Calculated properties

CdAlGeN₃ (P2₁) | r²SCAN | atomic volume 12 Å³ per atom
Sb₃AlN₃P (P3m1) | HISS+SOC | DOS near EF (about ±0.2 eV) 0.053 states/eV per atom